Q: What does r2SCAN on r2SCAN+rVV10 geometries give for a free-standing (101) film of 8 cation layers cut from polar orthorhombic (Pca21) Hf0.5Zr0.5O2 (polar axis c, Hf and Zr in alternate planes, with 3 × (O replaced by NH) on each face per 37 Å² cell) (remark: not checked against measurements; it may have no barrier to the lower form; sensitive to the arrangement of H; only metastable)?
A: The vacuum level difference between the polar faces (positive minus negative) is -1.85 eV.

Task: estimate the HSE06 on r2SCAN+rVV10 geometries result for a free-standing (011) film of 8 cation layers cut from polar orthorhombic (Pca21) ZrO2 (polar axis c, in-plane lattice relaxed, with areas as cut, with 1 × (OH⁻ added on the positive face and H⁺ added on the negative face) per 38 Å² cell) (remark: not checked against measurements; sensitive to the arrangement of H).
Answer: vacuum level difference between the polar faces (positive minus negative) 1.00 eV

Task: estimate the r2SCAN on r2SCAN+rVV10 geometries result for a vacuum-separated HfO2 (001) slab containing 6 cation planes and constructed from the non-centrosymmetric orthorhombic structure (space group Pca2_1) (spontaneous polarization along c, positive termination gains 1 F⁻ and negative termination gains 1 H⁺, both per 26 Å²) (remark: not checked against measurements; sensitive to the arrangement of H).
Answer: vacuum level difference between the polar faces (positive minus negative) -0.10 eV